Simulation summary

With HSE06 on r²SCAN geometries, we obtain for a Ga atom (neighbours O at 1.81, 1.85, 1.86 and 1.87 Å; nearest metal Zn at 2.99 Å; 2.36 Å from the defect) at interstitial H (charge +1; as a hydroxyl; nearest metals Ga at 2.4 Å, Zn at 2.4 Å, In at 3.1 Å, Ga at 3.3 Å and Ga at 3.3 Å) in low-density non-crystalline InGaZnO₄ (mass density 5.24 g/cm³) (remark: such values missed their lab check; a learned potential made the glass) a C_Q(⁷¹Ga) of -15.0 MHz and a ηQ of 0.77.
With HSE06 hybrid DFT, we obtain for defect complex of an oxygen vacancy and an added nitrogen atom near the a-HfO₂/a-InGa₃Zn₂O₈ heterointerface (at a depth of 0.1 Å in amorphous HfO₂ from interface 2) (remark: one site in one model; one charge is only metastable; the glass itself may hold the carrier; includes a wider rearrangement of the stack; this method missed its lab check) a +1/0 CTL referenced to the VBM of amorphous InGa₃Zn₂O₈ of 3.13 eV.
With optB88-vdW//r²SCAN+rVV10, we obtain for bis(ethylcyclopentadienyl)ruthenium adsorbed on a full inhibitor layer of acetic acid (bound by AcOH + OH* → C2H3O2* + H2O; 3.4 per nm²), less one molecule per cell, on amorphous WO₃ slab with a surface OH density of 4.1 per nm², modeling the native oxide on tungsten (surface cell area 1.46 nm²) (remark: not checked against measurements; its electronic state is in doubt; one patch of a glass that a learned potential made) an adsorption energy for molecular (undissociated) adsorption, negative if favorable of -1.27 eV.
With r²SCAN+rVV10, we obtain for polar orthorhombic (Pca21) ZrO2 with Yb on 6.25% of the cation sites and compensating vacancies on 1.56% of the O sites (stress-free, one quasi-random Zr30Yb2O63 cell, uniform polarization reversal with the polar and spacer layers swapping roles) (remark: 4f levels left out) a volume per cation site at the transition state of 34.18 Å^3 and a theoretical VBM–CBM gap (at the transition state) of 4.08 eV.
Calculations on TaCl5 adsorbed on a full inhibitor layer of (dimethylamino)trimethylsilane (bound by SiMe3(NMe2) → SiC5H14N* + ½ H2; 2.0 per nm²), less one molecule per cell, on bare W(110) (1.48 nm² cell) with rev-vdW-DF2//r²SCAN+rVV10 (remark: not checked against measurements) yield an adsorption energy for molecular (undissociated) adsorption, negative if favorable of -4.65 eV.
With r²SCAN+rVV10, we obtain for atomic Cl on free-standing single-layer MoS₂ (at an adsorbate coverage of 0.72 per square nanometre) a q_ads (Bader, net) of -0.31 e, a VL shift upon adsorption of 0.43 eV and an absolute Hirshfeld spin moment of the adsorbate of 0.49 Bohr magnetons.
Calculations on the reaction O-H* + HfCl4 → O-HfCl3* + HCl at a full inhibitor layer of bis(dimethylamino)dimethylsilane (bound by SiMe2(NMe2)2 + H* → SiC4H12N* + C2H7N; 2.1 per nm²), less one molecule per cell, on amorphous SiO2 with 4.1 OH per nm² (1.45 nm² cell, gas at 10 Pa) with transition-state theory on ωB97M-V//r²SCAN+rVV10 (remark: not checked against measurements; an unconfirmed saddle; one patch of a glass that a learned potential made; the reference layer relaxed to a lower form; the slab has a lower form; with estimated vibrations) yield an Arrhenius activation energy of the reaction from the adsorbed state at 250 °C of 0.72 eV, a lg(k/s⁻¹) for the reaction starting from the adsorbed state, 250 °C of 6.2 and a log10 of the reaction probability at 250 °C of 0.0.
Calculations on H interstitial near the Si₄O₅N₂–Si(001) interface (bonded to 1 N (charge +1) or 1 Si (charge -1), 0.5 Å into Si from interface 2) with r2SCAN meta-GGA (remark: one site in one model; shallow levels aren't counted; its depth differs with its charge) yield a single stable charge state over the full range of EF in the Si gap of 1 e.
With PBE0-D3(BJ), we obtain for gaseous SiCl3(iPr-amd) (iPr-amd: N,N'-diisopropylacetamidinato) a dipole moment of 7.10 D, an orbital energy of the HOMO of -7.04 eV, a theoretical HOMO–LUMO gap of 6.22 eV, a zero-point correction of 662.0 kJ mol⁻¹, a S°(298 K) of 569 J/(mol K) and a harmonic frequency of the mode with the highest IR intensity of 1534 cm-1.
With ωB97M-V//r²SCAN+rVV10, we obtain for the reaction Ru(tmm)(CO)3 → Ru(tmm)(CO)2* + CO (Ru(tmm)(CO)3 = tricarbonyl(trimethylenemethane)ruthenium) at a full inhibitor layer of ethanol (bound by EtOH + OH* → C2H5O* + H2O; 5.9 per nm²), less one molecule per cell, on amorphous HfO2 with 6.7 OH per nm² (1.19 nm² cell) (remark: not checked against measurements; one patch of a glass that a learned potential made) an apparent activation energy relative to the separated reactants of 1.50 eV, an ETS − EIS, with the adsorbed state as initial state (IS) of 2.25 eV, a ΔE‡ shift of the TS level by the inhibitor (inhibited − uninhibited, best site on each) of 0.79 eV, an adsorbed-product state energy with respect to the isolated reactants of 1.22 eV and an overall reaction energy, separated reactants to separated products of 1.63 eV.
With transition-state theory on optB88-vdW//r²SCAN+rVV10, we obtain for the reaction C4H9O2* + H2O → C4H10O2 + OH* at a full inhibitor layer of butanal (bound by butanal + H* → C4H9O*; 3.0 per nm²) on hydroxylated m-ZrO₂(1̄11), bridging OH coverage 4.5 nm⁻² (10 Pa gas pressure, 1.33 nm² cell) (remark: r2SCAN+rVV10 missed its lab check on layers' densities and losses; a higher saddle may lie on the way) a log10(net TOF / s⁻¹) at 150 °C, without competing reactions of -12.0, a log10(net TOF / s⁻¹) at 250 °C, without competing reactions of -7.2, a log10(net TOF / s⁻¹) at 350 °C, without competing reactions of -4.9 and a log10(net TOF / s⁻¹) at 450 °C, without competing reactions of -3.3.
Calculations on the reaction CHCHCHO* + O* → CCHCHO* + OH* on Cu(111) with RPBE//rev-vdW-DF2 (remark: not checked against measurements) yield a ΔE_rxn (species adsorbed separately) of -0.19 eV.
Calculations on the Nᵢ defect in α-alumina (charge 0, spin 1/2, about C1 symmetry, nucleus: N with 1 O at 1.31 Å and 3 Al at 1.87 to 2.04 Å, part of the defect and with the most spin) with r²SCAN on HSE06 geometries yield a ¹⁴N quadrupole coupling constant e²qQ/h of -6.04 MHz and a Voronoi atomic spin population ρ of 0.469 electrons.
With DFT-LDA, we obtain for Nd-substituted polar orthorhombic HfO₂ with Nd on 6.25% of cation sites and 1.56% of the O sites vacant to compensate it (Hf₃₀Nd₂O₆₃ SQS (one configuration), (001) film, in-plane strain +2% biaxial, single domain, long axis labelled 1, polarization axis labelled 3 with its sense taken from the fluorite parent) (remark: not checked against measurements) a stiffness tensor element c44 of 86 GPa, a stiffness tensor element c55 of 73 GPa and a stiffness tensor element c66 of 106 GPa.
With r²SCAN+rVV10, we obtain for HfO₂ with the monoclinic P21/c structure, Sr acceptors on 9.38% of the cation sublattice, O-site vacancies (4.69%) providing charge compensation (fully relaxed Hf₂₉Sr₃O₆₁ supercell, one special quasi-random structure) a monoclinic angle β of 98.5 degrees and a volume per cation of 35.19 Å^3.
With rev-vdW-DF2, we obtain for a single tungsten atom substituted into the rhodium lattice 5.2 Å beneath the (110) face (remark: this method missed its lab check on pure metals) an E_sub (W replacing Rh, solid W and Rh as references) of -1.11 eV.
With ωB97M-V//ωB97X-D3(BJ), we obtain for the gas-phase dissociation CrO2Me2⁺ (rearranged) → CrO2Me + CH3⁺ (remark: not checked against measurements; unsure, as CCSD(T) disagrees; the double hybrid and the other functionals disagree) an energy change on dissociation at 0 K of 3.93 eV.
With HSE06 on r²SCAN geometries, we obtain for a Zn atom (neighbours O at 1.88, 1.90 and 1.92 Å; nearest metal Zn at 3.00 Å; 2.13 Å from the defect) at an O vacancy (charge +1; the missing O was bonded to 1 In, 1 Ga and 1 Zn; nearest metals Ga at 1.8 Å, Zn at 2.1 Å, In at 2.4 Å, Zn at 3.3 Å and Zn at 3.8 Å) in amorphous multicomponent oxide with In, Ga and Zn cations in a mole ratio of 5:1:6 (remark: a learned potential made the glass; it may ionize in a larger cell; this form is never the stable one in HSE06) a l = 0 component of the spin population in the atom's PAW augmentation sphere of 0.005 electrons, a l = 1 projected spin population in the atom's PAW augmentation sphere of 0.011 electrons and a l = 2 spin population in the atom's PAW augmentation sphere of 0.008 electrons.
Calculations on the Hf_Al defect in w-aluminum nitride (charge state +1) with DFT (PBEsol) yield a separation between the hafnium atom and each of its 3 nearest nitrogen atoms of 2.01 Å, a Hf–N bond-stretching force constant (3 nearest N neighbours) of 16.5 eV/Å², a separation between hafnium and its 4th closest neighboring nitrogen atom of 2.04 Å and a k_stretch(Hf–N) for the 4th nearest N of 13.5 eV/Å².
With ωB97M-V//ωB97X-D3(BJ), we obtain for electron-attachment-induced CH₃ loss from gas-phase HNiPr₂ giving CH₃CHNHCH(CH₃)₂⁻ (parent molecule: diisopropylamine) (remark: not checked against measurements) a 0 K thermochemical threshold energy of 3.79 eV.
Calculations on the gas-phase reaction HfBr3 → HfBr2 + Br with CCSD(T)//PBE0-D3(BJ) (remark: not checked against measurements) yield a bond strength as the dissociation enthalpy at T = 298 K of 425.1 kJ mol⁻¹.
Calculations on the 3C polytype of SiC (F-43m) with bismuth substituting for 6.25% of the carbon at a dopant density of 3.0×10²¹ cm⁻³ (periodically repeated neutral dopants, lattice constants fixed at the undoped r2SCAN values, no SOC) with HSE06 on r²SCAN geometries (remark: not checked against measurements; its carriers are neither clearly free nor bound; the valence band edge is ill-defined) yield a ΔE on doping of the lowest split VBM level of -0.744 eV, a spectral weight of the lowest VBM-derived level of 49 %, a doping-induced shift of the second-lowest sublevel of the split valence band edge of 0.901 eV and a spectral weight of the second-lowest sublevel of the split valence band edge of 44 %.
Calculations on perovskite-structured SrZrO₃ (monodomain epitaxial (111) film, misfit strain +2%, P21/c symmetry, a ≤ b ≤ c in pseudocubic notation, at 0 K and constant strain) with DFT (PBEsol) (remark: not checked against measurements) yield a minimum eigenvalue of the total (electronic + ionic) dielectric tensor of 37.4, an intermediate principal static relative permittivity of 42.8 and a static dielectric constant κ along the highest-permittivity principal axis of 50.1.
Calculations on the Bi_In defect in cubic indium oxide (24d site, 6-fold O coordination, mean distance 2.19 Å) with HSE06 hybrid DFT (remark: a further charge may be stable) yield a most positive stable charge of 2 e and a lowest stable charge state of 0.00 e.
With r2SCAN meta-GGA, we obtain for S on Si's site in diamond cubic Si (Fd-3m) (in its lowest form at each charge) a diagonal component of the isotropic elastic dipole tensor, P11 = P22 = P33 (charge state +1, EF at VBM, positive for lattice expansion) of 0.1 eV.
With HSE06 hybrid DFT, we obtain for the P_Zn defect in zincblende zinc telluride (using elemental reference phases for the atomic chemical potentials) (remark: not checked against measurements) a formation energy in the -3 charge state with the Fermi level at the valence band maximum of 9.05 eV.
With HSE06-D3(BJ) on r²SCAN+rVV10 geometries, we obtain for one He atom on free-standing monolayer 1H-MoS2 with one Mo vacancy (remark: r2SCAN+rVV10 missed its lab check on the few such cases measured) a physisorption binding energy Eb (negative for a bound state) of -0.030 eV and an E_ads at the in-pore minimum (free-gas reference, negative if exothermic) of 0.60 eV.
Calculations on migration of the silver interstitial in β-silicon nitride (path: the lowest for long-range travel along one line, charge 0) with r2SCAN meta-GGA (remark: the supercell may bias an open shell's anisotropy; not checked against measurements) yield a biaxial strain sensitivity of the activation energy for migration, (001) plane, tension positive of -11 meV/% and a strain derivative of the migration barrier for uniaxial stress along [100] (tensile strain positive) of -3 meV/%.
Calculations on e + NiHBr → Br + NiH+ + 2e (dissociative ionization, gas phase) with CCSD(T)//ωB97X-D3(BJ) (remark: not checked against measurements) yield a 0 K thermochemical threshold energy of 11.39 eV.
With rev-vdW-DF2, we obtain for SiH₄ adsorbed on Ni-terminated δ-Ni₂Si(100) (axes b < a < c) a ΔZPE of adsorption of 0.02 eV, a total net Bader charge summed over the adsorbate atoms of 0.03 e, a ΔΦ upon adsorption (1 adsorbate per 1.05 nm²) of 0.08 eV and a highest harmonic vibrational frequency of the adsorbate of 2132 cm-1.
Calculations on the (V_Sn + W_Sn) complex in cassiterite (tin dioxide) (most stable configuration on the diffusion path) with r2SCAN meta-GGA (remark: not checked against measurements) yield a defect relaxation volume in charge state -2 at EF = E_VBM of 3.3 Å^3 and an Ω_rel for q = -2 with EF at the conduction-band minimum of -13.8 Å^3.
With r²SCAN+rVV10, we obtain for the etch step (*Ge)2(*GeH)GeH + HBr(g) → (*Ge)2GeHBr + *GeH2 (HBr breaking the Ge-Ge dimer bond) on hydrogen-passivated Ge(100)-2×1 surface with one hydrogen atom on each dimer atom (cell area 1.28 nm²) a r(Ge–Br) (newly formed bond, product) of 2.34 Å and a r(Ge–H) (newly formed bond, product) of 1.53 Å.